Computed values

Task: estimate the SevenNet-0+D3(BJ) (machine-learned potential) result for Rb₂SrCaAsP in #6 (+1.5% strain applied along the [100] axis).
Answer: cell volume per atom 34.7 Å3/atom

Q: What does r2SCAN give for Mg₂PbZnTe₄ in #6?
A: The cell volume per atom is 34.1 Å3/atom.